[scalar-relativistic r2SCAN] an isolated pair of neutral B and In atoms, lowest electronic state found, positive if the In end is positive: μ at 0.125 Å separation = -0.06 D, μ at 0.15 Å separation = -0.05 D, μ at 0.2 Å separation = 0.19 D, μ at 0.25 Å separation = 0.30 D, μ at 0.3 Å separation = 0.16 D, μ at 0.35 Å separation = -0.19 D
[scalar-relativistic r2SCAN] C + Hf system (two neutral atoms in free space), lowest-lying state found, taken as positive with the positive pole at Hf: μ at 0.2 Å separation = 0.22 D, μ at 0.25 Å separation = 0.81 D, μ at 0.3 Å separation = 0.94 D, μ at 0.35 Å separation = 0.87 D, μ at 0.4 Å separation = 0.62 D, μ at 0.45 Å separation = 0.42 D
[ωB97X-D3(BJ)] gaseous Mo(SiH3)2Cp(CO)(NO): magnitude of the dipole moment = 4.22 D
[scalar-relativistic r2SCAN] an isolated pair of neutral Sc and Ti atoms, lowest electronic state found, positive if the Ti end is positive: μ at 0.5 Å separation = -0.59 D, μ at 0.6 Å separation = 0.01 D, μ at 0.7 Å separation = 0.57 D, μ at 0.8 Å separation = 0.45 D, μ at 0.9 Å separation = 0.26 D, μ at 1 Å separation = 0.27 D
[ωB97M-V without VV10//ωB97X-D3(BJ)] gaseous CoCl2(NHMe2), name: dichloro(dimethylamine)cobalt: permanent electric dipole moment = 5.94 D
[ωB97M-V without VV10//ωB97X-D3(BJ)] gaseous cyclopentanone: permanent electric dipole moment = 3.25 D, mean static electronic polarizability ⟨α⟩ = 9.10 Å3
[ωB97M-V without VV10//ωB97X-D3(BJ)] gaseous BCl(NMe3), name: chloro(trimethylamine)boron: permanent electric dipole moment = 6.16 D
[ωB97X-D3(BJ)] gaseous CrOCl2: magnitude of the dipole moment = 0.71 D
[ωB97X-D3(BJ)] gaseous Ir(MeCp)(cod), cod: 1,5-cyclooctadiene: magnitude of the dipole moment = 1.23 D
[PBE0-D3(BJ)] gaseous Ag(hfac)(PEt3), hfac: hexafluoroacetylacetonato: permanent electric dipole moment = 9.44 D, E_HOMO = -6.82 eV, calculated E_gap (HOMO-LUMO) = 5.16 eV, ZPE = 701.3 kJ/mol, standard molar entropy at 298 K = 733 J/(mol K), harmonic frequency of the mode with the highest IR intensity = 1183 cm-1
[PBE0-D3(BJ)] gaseous BH2(OSiMe3): permanent electric dipole moment = 1.83 D, E_HOMO = -7.95 eV, calculated E_gap (HOMO-LUMO) = 7.49 eV, ZPE = 358.8 kJ/mol, standard molar entropy at 298 K = 399 J/(mol K), harmonic frequency of the mode with the highest IR intensity = 1409 cm-1
[PBE0-D3(BJ)] gaseous InMeCl2: permanent electric dipole moment = 3.70 D, E_HOMO = -8.54 eV, calculated E_gap (HOMO-LUMO) = 6.80 eV, ZPE = 99.1 kJ/mol, standard molar entropy at 298 K = 354 J/(mol K), harmonic frequency of the mode with the highest IR intensity = 365 cm-1
[ωB97X-D3(BJ)] gaseous MoH((CH3)3CN)2(N(CH3)2): magnitude of the dipole moment = 2.24 D
[scalar-relativistic r2SCAN] He + Cd system (two neutral atoms in free space), lowest-lying state found, taken as positive with the positive pole at Cd: μ at 2.2 Å separation = -1.26 D, μ at 2.4 Å separation = -0.90 D, μ at 2.6 Å separation = -0.63 D, μ at 2.8 Å separation = -0.44 D, μ at 3 Å separation = -0.30 D, μ at 3.25 Å separation = -0.18 D
[scalar-relativistic r2SCAN] Ge + Hg system (two neutral atoms in free space), lowest-lying state found, taken as positive with the positive pole at Hg: μ at 2.4 Å separation = 1.69 D
[ωB97M-V without VV10//ωB97X-D3(BJ)] gaseous HfCl(OH)2, name: chlorodihydroxohafnium: permanent electric dipole moment = 3.25 D
[PBE0-D3(BJ)] gaseous BMe2(SiCl3): permanent electric dipole moment = 2.81 D, E_HOMO = -8.06 eV, calculated E_gap (HOMO-LUMO) = 6.04 eV, ZPE = 216.7 kJ/mol, standard molar entropy at 298 K = 443 J/(mol K), harmonic frequency of the mode with the highest IR intensity = 583 cm-1
[PBE0-D3(BJ)] gaseous WO3: dipole moment (magnitude) = 5.62 D, E_HOMO = -8.93 eV, calculated ΔE_HOMO-LUMO = 4.00 eV, zero-point energy = 23.9 kJ/mol, standard molar entropy at 298 K = 289 J/(mol K)
[scalar-relativistic r2SCAN] Kr + W system (two neutral atoms in free space), lowest-lying state found, taken as positive with the positive pole at W: μ at 1.4 Å separation = -0.26 D, μ at 1.5 Å separation = -0.40 D, μ at 1.6 Å separation = -0.62 D, μ at 1.8 Å separation = -1.22 D, μ at 2 Å separation = -1.94 D, μ at 2.2 Å separation = -3.72 D
[scalar-relativistic r2SCAN] Nb + Ta system (two neutral atoms in free space), lowest-lying state found, taken as positive with the positive pole at Ta: μ at 0.35 Å separation = -1.26 D, μ at 0.4 Å separation = 0.13 D, μ at 0.45 Å separation = -4.71 D, μ at 0.5 Å separation = -1.10 D, μ at 0.6 Å separation = 1.15 D, μ at 0.7 Å separation = 0.88 D
[scalar-relativistic r2SCAN] Ar + Sb system (two neutral atoms in free space), lowest-lying state found, taken as positive with the positive pole at Sb: μ at 0.6 Å separation = -1.70 D, μ at 0.7 Å separation = -1.33 D, μ at 0.8 Å separation = -0.71 D, μ at 0.9 Å separation = -2.78 D, μ at 1 Å separation = -3.57 D, μ at 1.1 Å separation = -4.26 D
[scalar-relativistic r2SCAN] Ca + Pt system (two neutral atoms in free space), lowest-lying state found, taken as positive with the positive pole at Pt: μ at 0.3 Å separation = 3.34 D, μ at 0.35 Å separation = 2.92 D, μ at 0.4 Å separation = 2.13 D, μ at 0.45 Å separation = -0.30 D, μ at 0.5 Å separation = -1.37 D, μ at 0.6 Å separation = -1.60 D
[ωB97X-D3(BJ)] gaseous Sc(cyclo[C(CH2)CHCHCHCH])(MeCp)2: magnitude of the dipole moment = 1.67 D
[ωB97X-D3(BJ)] gaseous Nb((CH3)3CNH)(N(CH3)2)3(OH): magnitude of the dipole moment = 1.93 D